Calculated properties

AsP3 (R3), Sb substituting for As, 1 in 18 by PET-OMat-S (machine-learned potential) -> substitution energy 0.2 eV